Computed values

Task: estimate the HSE06+D3(BJ) result for a two-dimensional (2D) nanosheet of TaSn<sub>2</sub>S<sub>6</sub> (C2/m, No. 12) (2 layers).
Answer: density of states within about 0.2 eV of the Fermi level 0.145 states/eV per atom

Task: estimate the SOGGA result for a Mo-for-vanadium substitution (site 1 of 4) in V<sub>2</sub>O<sub>3</sub>F<sub>3</sub> (P1, No. 1) (1 in 12).
Answer: net spin moment of the cell 7 μB and largest spin moment on one atom 0.890 μB

Task: estimate the HISS+SOC result for the (001) KAl<sub>2</sub>NbO<sub>6</sub> surface (C2/c, No. 15) (11.3 Å film).
Answer: calculated smallest direct gap 4.630 eV

Task: estimate the B3LYP result for a neutral Mo vacancy (site 1 of 2) in Mo<sub>3</sub>VTe<sub>8</sub> (P-6m2, No. 187) (36-atom cell) (remark: doubtful: the moment doesn't fit the electron count, so bands are partly filled on this k-mesh).
Answer: calculated gap between filled and empty levels 0.000 eV, net spin moment of the cell 2 μB and largest spin moment on one atom 1.372 μB

Q: What does r²SCAN give for a Co-for-Pd substitution in PdAl (P2<sub>1</sub>3, No. 198) (1 in 16)?
A: The density of states within about 0.4 eV of the Fermi level is 0.322 states/eV per atom.

Task: estimate the r²SCAN result for Hf<sub>2</sub>Mo<sub>3</sub>Si<sub>4</sub> (P2<sub>1</sub>/c, No. 14).
Answer: volume 15.4 Å³ per atom

Q: What does GGA-PBEsol give for a two-dimensional (2D) nanosheet of Sn<sub>2</sub>Te<sub>3</sub> (R-3m, No. 166) (2 layers) (remark: doubtful)?
A: The density of states within about 0.2 eV of the Fermi level is 0.532 states/eV per atom.

Q: What does r²SCAN give for the (001) Al<sub>4</sub>Si surface (I4/m, No. 87) (14.1 Å film)?
A: The surface energy is 0.94 J/m².

Task: estimate the SevenNet-l3i5 (machine-learned potential) result for the (100) Nb<sub>2</sub>PdSi<sub>2</sub> surface (P4/mbm, No. 127) (19.1 Å film).
Answer: surface energy 1.84 J/m²

Q: What does HISS give for the (10-10) CsInBr<sub>3</sub> surface (R-3, No. 148) (7.0 Å film)?
A: The calculated smallest direct gap is 2.295 eV.

Task: estimate the HSE result for the (010) wolframite-type gallium tantalate surface (5.6 Å film).
Answer: mean distance to the nearest neighbour 1.863 Å, distance between the film's outermost nuclei 4.323 Å and shortest distance between two atoms 1.846 Å

Task: estimate the DFT-LDA result for the (11-20) ZnAlSbTe surface (R3m, No. 160) (8.7 Å film).
Answer: electron affinity 3.86 eV